Computed values

When Au on the Ti site (Au<sub>Ti</sub>) in ramsdellite titanium dioxide (1 in 8) is calculated with LDA, the theoretical energy gap between occupied and unoccupied states is 0.026 eV. When Ge on the In site (Ge<sub>In</sub>) (site 1 of 2) in CsInBr<sub>3</sub> (space group R-3, no. 148) (1 in 6) is calculated with HSE06, the theoretical energy gap between occupied and unoccupied states is 0.000 eV and the largest local magnetic moment (spin contribution) is 0.158 μ_B. When Ge on the Mo site (Ge<sub>Mo</sub>) in 2H-molybdenum ditelluride (1 in 8) is calculated with r2SCAN+rVV10 (remark: doubtful: the moment doesn't fit the electron count, so bands are partly filled on this k-mesh), the theoretical energy gap between occupied and unoccupied states is 0.000 eV. When Sn substituting for Sb in Bi2Sb2STe5 (space group P-1) (1 in 6) is calculated with HSE06+D3(BJ), the theoretical energy gap between occupied and unoccupied states is 0.000 eV. When the neutral Cd vacancy (V<sub>Cd</sub>) in K<sub>2</sub>CdSn (space group Cmcm, no. 63) (32-atom cell) is calculated with GAM, the theoretical energy gap between occupied and unoccupied states is 0.000 eV. We ran LDA on a neutral F interstitial (F<sub>i</sub>) in Ga<sub>3</sub>Al<sub>2</sub>BAs<sub>6</sub> (space group P3m1, no. 156) (48-atom cell) and found that its theoretical energy gap between occupied and unoccupied states is 0.000 eV. We ran DD-PBE0 on Si substituting for Sb in K2Li4AsSb (space group Pmm2) (1 in 4) and found that its theoretical energy gap between occupied and unoccupied states is 0.851 eV, its net magnetic moment of the simulation cell (spin only) is 1 μ_B and its largest local magnetic moment (spin contribution) is 0.326 μ_B. When the neutral As vacancy (V<sub>As</sub>) in Al<sub>3</sub>P<sub>2</sub>As (space group P3m1, no. 156) (24-atom cell) is calculated with HSE06, the theoretical energy gap between occupied and unoccupied states is 0.000 eV. We ran TPSSh on Cd on the In site (Cd<sub>In</sub>) in InAl<sub>5</sub>P<sub>3</sub>Sb<sub>3</sub> (space group P3m1, no. 156) (1 in 4) and found that its theoretical energy gap between occupied and unoccupied states is 0.000 eV. We ran HISS on In2Ga4P3Sb3 (space group P3m1) and found that its theoretical energy gap between occupied and unoccupied states is 0.000 eV. When the neutral Sb vacancy (V<sub>Sb</sub>) (site 1 of 6) in In<sub>5</sub>Ga<sub>2</sub>AsSb<sub>6</sub> (space group P1, no. 1) (28-atom cell) is calculated with SG4, the theoretical energy gap between occupied and unoccupied states is 0.000 eV. When I substituting for Se in Cd2Hg2S3Se (space group Pm) (1 in 4) is calculated with vdW-DF2, the theoretical energy gap between occupied and unoccupied states is 0.000 eV. When Bi on the Sn site (Bi<sub>Sn</sub>) in SnGe<sub>2</sub>N<sub>4</sub> (space group I-42d, no. 122) (1 in 4) is calculated with PBEsol (remark: doubtful: the moment doesn't fit the electron count, so bands are partly filled on this k-mesh), the theoretical energy gap between occupied and unoccupied states is 0.000 eV. When Fr<sub>2</sub>NaTlCl<sub>6</sub> (space group Fm-3m, no. 225) is calculated with HSE06, the theoretical energy gap between occupied and unoccupied states is 3.201 eV. When a neutral Cu-on-S antisite (Cu<sub>S</sub>) in Cs<sub>2</sub>Cu<sub>2</sub>SSe (space group Amm2, no. 38) (36-atom cell) is calculated with r2SCAN, the theoretical energy gap between occupied and unoccupied states is 0.796 eV. When Cl on the S site (Cl<sub>S</sub>) (site 1 of 2) in InPS<sub>2</sub>Se<sub>2</sub> (space group P1, no. 1) (1 in 12) is calculated with MS-B86bl, the theoretical energy gap between occupied and unoccupied states is 0.876 eV.